Calculated properties

Task: estimate the EAM (force field) result for the tetragonal PtPd4(110) surface [I4/m] (8.7 Å slab).
Answer: surface energy 1.88 J/m2

Task: estimate the HSE06 result for the orthorhombic CoNiB(010) surface [Fdd2] (6.9 Å slab).
Answer: calculated band gap 0.00 eV

Q: What does HSE06 give for the rhombohedral Ru2Ir2CuAl3(11-20) surface [R-3m] (4.2 Å slab)?
A: The density of states within about 0.2 eV of the Fermi level is 0.725 states/eV per atom.

Task: estimate the r²SCAN result for a Ga atom occupying a Si lattice site (GaSi) (site 1 of 2) in monoclinic TaSiC2 [Cm] (on 1 of 12 sublattice sites).
Answer: substitution energy 0.49 eV